Computed values

Formula  Functional  Al-P bond length to the leaving ligand in the reactant [angstrom]  Total Mayer-Wiberg bond order to the leaving ligand  Compliance-based force constant of the bond that breaks [N/m]  Total Bader charge of the departing ligand in the reactant complex [e]  Electronic bond dissociation energy without fragment relaxation [kJ mol⁻¹]
the gas-phase reaction AlF3(PMe3) → AlF3 + PMe3  PBE0-D3(BJ)  2.419  0.57  111  0.11  214